Computed values

* polar Pca2₁ phase of Hf<sub>0.5</sub>Zr<sub>0.5</sub>O<sub>2</sub> with 6.25 cat.% Dy and compensating vacancies on 1.56% of O sites, no applied stress, random alloy modelled by one Hf<sub>15</sub>Zr<sub>15</sub>Dy<sub>2</sub>O<sub>63</sub> SQS, single-domain, axis convention: 1 the longest axis, 3 parallel to P on the fluorite-referenced branch: r²SCAN+rVV10 (remark: not checked against measurements) elastic tensor component C<sub>44</sub> 87 GPa, elastic tensor component C<sub>55</sub> 82 GPa, elastic tensor component C<sub>66</sub> 118 GPa
* the gas-phase dissociative ionization e⁻ + CHBrI2 → CHBrI + I⁺ + 2 e⁻: B2GP-PLYP-D3(BJ)//ωB97X-D3(BJ) (remark: this method's mean absolute error is over its lab check's limit) thermochemical reaction threshold ΔE(0 K) 12.20 eV
* elementary step AlCl₄* → AlCl₃* + Cl* at the Al/Rh-terminated (110) surface of RhAl: optB88-vdW//rev-vdW-DF2 (remark: the same calculation in rev-vdW-DF2 missed its lab check) activation energy (E<sub>a</sub>) relative to the adsorbed reactant state 0.56 eV
* C14 Laves phase YRe<sub>2</sub>, geometry optimized at the r²SCAN level: r²SCAN + Boltzmann transport with a constant mean free path (remark: this method missed its lab check; the mean Hall coefficient's sign depends on the scattering that is assumed; the bands' parts of the mean Hall coefficient nearly cancel, so unequal scattering could change even its sign) ordinary low-field Hall coefficient R<sub>H</sub> for B ∥ a at 295 K (negative for electrons) -2.22 ×10⁻¹⁰ m³/C, 295 K low-field ordinary Hall coefficient (B along c, electrons negative, holes positive) 0.952 ×10⁻¹⁰ m³/C, directional mean of the ordinary Hall coefficient for ω<sub>cτ</sub> ≪ 1 at 295 K (R<sub>H</sub> < 0 for electrons) -1.16 ×10⁻¹⁰ m³/C
* gas-phase reaction Si(OEt)4 → Si(OH)(OEt)3 + C2H4: ωB97M(2)//PBE0-D3(BJ) (remark: not checked against measurements) one-step activation enthalpy at 298 K 261.8 kJ/mol
* zinc-blende GeSi in F-43m, O on Ge's site: DD-RSH-CAM r<sub>min</sub>(O–Si), charge state q = 0 1.68 Å, Δr(O) from the lattice site, q = 0 0.97 Å, r<sub>min</sub>(O–Si), charge state q = -1 1.67 Å, Δr(O) from the lattice site, q = -1 1.25 Å
* sapphire (Al<sub>2</sub>O<sub>3</sub>), point defect Cu<sub>i</sub>, in the lowest-lying minimum on its diffusion path: r2SCAN meta-GGA (remark: not checked against measurements) lowest diagonal component of the elastic dipole tensor in its principal axes, for charge state +1 and a Fermi level at the valence band edge (positive if it swells the crystal) 11.5 eV, intermediate principal double-force moment of the defect (elastic dipole, positive = expansive), charge +1, Fermi level at the top of the valence band 11.5 eV, maximum principal elastic dipole, charge +1, E<sub>F</sub> − E<sub>VBM</sub> = 0 (positive for expansion) 28.3 eV
* perovskite polymorph of SrTiO<sub>3</sub>, (110) film clamped to the lattice of SrVO3, space group Imma, pseudocubic axes a ≤ b: DFT-LDA (remark: the same calculation in PBEsol on the r2SCAN+rVV10 structure missed its lab check) a-axis high-frequency permittivity ε<sub>∞</sub> 6.38, ε<sub>∞</sub> (E ∥ b) 6.38, optical-frequency dielectric constant for E ∥ c 6.33
* chlorinated (-111)-oriented slab of monoclinic HfO<sub>2</sub> with 9.2 × 10¹⁴ chlorine atoms per cm², reaction Hf(N2H4)* + 4 Cl* → Hf vacancy + HfCl4(N2H4)(g) at a top Hf atom (originally bonded to 4 O and 3 Cl), surface unit cell of 1.31 nm²: r²SCAN+rVV10 (remark: not checked against measurements; includes the strain of a crowded layer; may include a rearrangement of the surface) etch product desorption energy 2.31 eV
* zinc-blende InP in F-43m, vacancy of In, charge -2, spin 1/2, about C3v symmetry, nucleus: P with 3 In at 2.51 to 2.53 Å, 4.0 Å from the atom with the most spin, mean of 3 alike: HSE06 hybrid DFT (remark: the isotropic part lacks core polarization) A<sub>iso</sub>(³¹P) 41.2 MHz, dipolar ³¹P hyperfine coupling T (A∥ = A<sub>iso</sub> + 2T) 5.08 MHz
* wurtzite AlN, (Y<sub>Al</sub> + V<sub>Al</sub>) complex, overall spin moment 3 μB when the defect charge is 0, 2 μB when it is -1: HISS (remark: the spin is unsure) ΔQ (0/-1) 1.21 amu^½ Å, maximum ionic displacement between the 0 and -1 charge states 0.10 Å
* isolated neutral Be–Xe atom pair, for the lowest-energy unrestricted determinant found: scalar-relativistic r²SCAN difference between the numbers of majority- and minority-spin electrons at 0.125 Å 2, difference between the numbers of majority- and minority-spin electrons at 0.15 Å 2, difference between the numbers of majority- and minority-spin electrons at 0.2 Å 2, difference between the numbers of majority- and minority-spin electrons at 0.25 Å 2, difference between the numbers of majority- and minority-spin electrons at 0.3 Å 2, difference between the numbers of majority- and minority-spin electrons at 0.35 Å 2
* reaction Sn(SH)<sub>4</sub>(g) + e⁻ → Sn(SH)<sub>3</sub>⁺(g) + SH⁻(g) + e⁻: ωB97M-V//ωB97X-D3(BJ) (remark: not checked against measurements) thermochemical reaction threshold ΔE(0 K) 7.82 eV
* elementary step SiHCH<sub>2</sub>CHCH<sub>2</sub>* + * → CH<sub>2</sub>CHCH<sub>2</sub>* + SiH* on Si-terminated NiSi<sub>2</sub>(111): harmonic transition-state theory on rev-vdW-DF2 (remark: this method missed its lab check on barriers; no saddle, as the path falls straight to the products) log₁₀ of the forward rate constant k<sub>f</sub> (s⁻¹) at 200 °C 7.2, log₁₀ of the forward rate constant k<sub>f</sub> (s⁻¹) at 300 °C 8.5, log₁₀ of the forward rate constant k<sub>f</sub> (s⁻¹) at 400 °C 9.3, log10 of the site-normalized backward rate constant in s⁻¹ at unit coverages, 300 °C 11.4
* OH-terminated α-cristobalite SiO<sub>2</sub>(101) bearing 4.9 single Si–OH groups per square nanometer, C atom (in C4H11N2, which has no bond to the surface; bonded to 3 H and N; one of 2 alike) of reacted N,N'-dimethylacetamidine (turned into C4H11N2 (with H from the slab, with no bond to the surface)), adsorbed at an areal density of 0.61/nm²: r²SCAN+rVV10 (remark: other products may be lower) C-H bond distance 1.09 Å, C-N bond distance 1.45 Å, height h above the top non-H atom of the adsorbate-free slab 1.2 Å
* reaction C<sub>2</sub>H<sub>5</sub>(a) → C<sub>2</sub>H<sub>4</sub>(a) + H(a) on RhSi(011) in the MnP structure with Si termination (axes b < a < c): optB88-vdW//rev-vdW-DF2 (remark: the same calculation in rev-vdW-DF2 missed its lab check) activation energy (E<sub>a</sub>) relative to the adsorbed reactant state 1.41 eV
* reaction TaF<sub>5</sub>(g) + SiH<sub>4</sub>(g) → Ta(SiH<sub>3</sub>)F<sub>4</sub>(g) + HF(g): transition-state theory with Eckart tunneling on CCSD(T)//ωB97X-D3(BJ) (remark: not checked against measurements; its basis overbinds saddles with such heavy atoms, so the barrier is probably too low) common logarithm of the high-pressure limiting rate coefficient in cm³ molecule⁻¹ s⁻¹ at 100 °C -39.1, common logarithm of the high-pressure limiting rate coefficient in cm³ molecule⁻¹ s⁻¹ at 200 °C -33.4, common logarithm of the high-pressure limiting rate coefficient in cm³ molecule⁻¹ s⁻¹ at 300 °C -29.6, common logarithm of the high-pressure limiting rate coefficient in cm³ molecule⁻¹ s⁻¹ at 400 °C -26.9
* low-density non-crystalline InGaZnO<sub>4</sub> (mass density 4.75 g/cm³), 10 non-hydroxyl O atoms (those within 4 Å of the defect) at interstitial H (charge +1; as a hydroxyl; nearest metals Ga at 2.4 Å, In at 2.7 Å, Zn at 2.9 Å, In at 2.9 Å and Zn at 3.2 Å): r2SCAN meta-GGA (remark: not checked against measurements; a learned potential made the glass; without the cell's charged background, about 0.2 eV higher per unit of positive charge) average initial-state O 1s BE shift vs. the same atoms in the defect-free cell 0.27 eV
* zincblende BN, point defect Mo<sub>B</sub>, charge state +1, 2 unpaired electrons, free-carrier scattering neglected, defect concentration 1 × 10²⁰ cm⁻³: HSE06 (partly with r²SCAN force constants) + T-matrix and Boltzmann transport (remark: the same calculation in r2SCAN missed its lab check on dopants that give free carriers; the defect's scattering is probably a little low; leaves out scattering by the defect's spin or reorientation; from a small supercell, whose images affect the defect strongly) phonon thermal conductivity degradation (T = 300 K) 63 %, defect-induced thermal resistivity at room temperature 1.9 m K/kW
* cubic TiC (titanium carbide) in #225, (311) facet, 15.7 Å slab, cut between atomic planes 0.65 Å apart, with C outermost on one side and Ti on the other, reconstructed in a cell of 5.30 × 6.12 Å at 107°, on the side cut with C outermost, for the Ti atom 0.84 Å below the outermost atom: r2SCAN meta-GGA (remark: may depend on the slab's thickness; r2SCAN probably overstates the clean faces' magnetism) Bader charge 1.58 e, minimum Ti-C distance 2.01 Å, local magnetic moment 0.11 μ_B
* a-In–Ga–Zn–O with cation ratio In:Ga:Zn = 2:1:1, O atom (bonded to 2 In and 2 Ga; to 1 In and 2 Ga without the defect; 3.02 Å from the defect) at an O vacancy holding one H (charge -1; as H on metal; the missing O was bonded to 1 In, 1 Ga and 2 Zn; nearest metals In at 1.8 Å, Zn at 2.0 Å, Zn at 2.3 Å, Ga at 2.7 Å and Ga at 3.5 Å): LAK on r²SCAN geometries (remark: such values missed their lab check; a learned potential made the glass; it may ionize in a larger cell; metals trap two of the electrons, and in HSE06 such forms are almost never as stable as charge +1) ¹⁷O NMR quadrupolar coupling parameter C_Q 3.27 MHz
* bare GaAs(110) surface, recoil ejection of As from the surface, outward normal impulse on an outermost arsenic atom bound to the surface via 3 gallium neighbors, 1.35 nm² simulation cell at 0 K: r2SCAN meta-GGA (remark: on a coarse k-mesh that may miss the band edges) calculated slab E<sub>g</sub> before the momentum kick 1.73 eV
* (3-aminopropyl)triethoxysilane adsorbed on TiN(111), with a full layer of O in the places of the next N, and H on one O in three, coverage 0.62 per nm², reacted: SiC9H24NO3 (with H from the surface, unbound): r²SCAN+rVV10 (remark: not checked against measurements; an idealized termination; other products may be lower) adsorption energy with surface reaction, referenced to the gas-phase molecule (exothermic negative) -2.00 eV
* the reactant complex of the gas-phase insertion NbBr5 + SiH2 → Nb(SiH2Br)Br4, singlet: PW6B95-D3(BJ)//ωB97X-D3(BJ) (remark: not checked against measurements) enthalpy relative to the separated reactants at 298 K -135.6 kJ/mol